First-principles data

1. Pb2CdBr6 [P-31m], -0.5% uniaxial strain along [11-20]: DFT (LDA) volume 30 Å^3/atom
2. Ti4MoWSe2Te10 [Cm, #8]: rVV10 volume 27 Å^3/atom
3. Y3ScO6 [R-3, #148]: DFT-HSE06 volume 14 Å^3/atom
4. C4H8N2Se4 [C2/m, #12]: HSE06+D3(BJ) volume 15 Å^3/atom